Task: estimate the rVV10 result for a sheet of Sn3S5Se (P31m) (1 layer).
Answer: CBM effective mass 0.38 mₑ

Q: What does r2SCAN meta-GGA give for AgSbS2 (Pnma)?
A: The CBM effective mass is 0.37 mₑ.

Task: estimate the r2SCAN meta-GGA result for SrInAlTe4 (P4/nbm).
Answer: CBM effective mass 0.24 mₑ

Q: What does DFT (PBEsol) give for AsBi<sub>2</sub>Ru<sub>6</sub>SbTi<sub>4</sub> (Cm, no. 8) (remark: doubtful: the gap is so narrow that the bands may be inverted)?
A: The CBM effective mass is 0.66 mₑ.

Q: What does TM give for AlSbTeZn (R3m, no. 160)?
A: The CBM effective mass is 0.13 mₑ.

Q: What does SCAN give for LiNbO3-type GeO<sub>3</sub>Zn?
A: The CBM effective mass is 0.24 mₑ.

Q: What does r2SCAN meta-GGA give for La<sub>2</sub>O<sub>6</sub>PtZn (R-3, no. 148)?
A: The CBM effective mass is 1.20 mₑ.

Task: estimate the r2SCAN meta-GGA result for LiNbOsSn (F-43m, no. 216).
Answer: CBM effective mass 0.38 mₑ

Task: estimate the r2SCAN meta-GGA result for Se<sub>2</sub>TeZn<sub>3</sub> (Cc, no. 9).
Answer: CBM effective mass 0.12 mₑ

Task: estimate the r2SCAN meta-GGA result for ordered Zn<sub>0.375</sub>Cd<sub>0.625</sub>S (Pm, no. 6).
Answer: CBM effective mass 0.17 mₑ

Q: What does DFT (PBEsol) give for Cs<sub>2</sub>GePbSnTe<sub>4</sub> (Cm, no. 8) (remark: doubtful)?
A: The CBM effective mass is 0.28 mₑ.

Q: What does r2SCAN meta-GGA give for ordered CaSe<sub>0.8</sub>Te<sub>0.2</sub> (I4/m, no. 87) (remark: doubtful)?
A: The CBM effective mass is 0.39 mₑ.

Q: What does r2SCAN meta-GGA give for PdSnS (Pca21) (remark: doubtful: the gap is so narrow that the bands may be inverted)?
A: The CBM effective mass is 0.66 mₑ.

Task: estimate the MGGAC result for Be<sub>4</sub>BiP<sub>6</sub>SbSn<sub>4</sub> (P1, no. 1).
Answer: CBM effective mass 0.47 mₑ

Q: What does r2SCAN meta-GGA give for CaO<sub>3</sub>Pd (Cmcm, no. 63)?
A: The CBM effective mass is 1.04 mₑ.

Task: estimate the r2SCAN meta-GGA result for O<sub>3</sub>Se (R-3c, no. 167).
Answer: CBM effective mass 0.45 mₑ

Q: What does HISS give for ZnSbTe2Cl (C2/m)?
A: The CBM effective mass is 0.26 mₑ.

Q: What does r2SCAN meta-GGA give for Au<sub>2</sub>Se<sub>4</sub>SiSr (I222, no. 23)?
A: The CBM effective mass is 0.27 mₑ.

Q: What does r2SCAN meta-GGA give for CdGeHgP<sub>4</sub>Si (I-4, no. 82) (remark: doubtful)?
A: The CBM effective mass is 0.18 mₑ.

Q: What does PBEsol+D3(BJ) give for B<sub>2</sub>BaBi<sub>2</sub>O<sub>7</sub> (R32, no. 155)?
A: The CBM effective mass is 0.54 mₑ.

Q: What does DFT (PBEsol) give for CdPbSe<sub>2</sub> (P6<sub>3</sub>mc, no. 186)?
A: The CBM effective mass is 0.26 mₑ.

Task: estimate the r2SCAN meta-GGA result for BiCa<sub>2</sub>F (P4/nmm, no. 129).
Answer: CBM effective mass 0.90 mₑ

Q: What does vdW-DF3-opt1 give for BaBiFS<sub>2</sub> (P4/nmm, no. 129)?
A: The CBM effective mass is 0.18 mₑ.

Task: estimate the optB88-vdW result for Be<sub>3</sub>GeLi<sub>6</sub>Si<sub>2</sub> (Imm2, no. 44) (remark: doubtful).
Answer: CBM effective mass 0.45 mₑ